Computed values

Crystal, System, Method, Remark, "ΔE_seg (reference: same defect in bulk Al3Sc, negative = segregation favored) [eV]"
diffusion of the pair of substitutional Ti and a vacancy on Al sites along the Σ11 (113)[1-10] symmetric tilt grain boundary in L12 Al3Sc, -, GGA-PBEsol, not checked against measurements; not relaxed in its magnetic state, -0.28
diffusion of the pair of substitutional W and a vacancy on Al sites along the coincidence interface of Al3Sc(111) with O-terminated α-quartz SiO2(0001), "matched at 3:4 surface cells, rotated by 30°, SiO2 strained by 1.7% and 1.7%", RPBE, "the same calculation in r2SCAN missed its lab check; an idealized interface; the defect's lowest form includes an antisite, and might come apart; a lower structure may exist", -2.39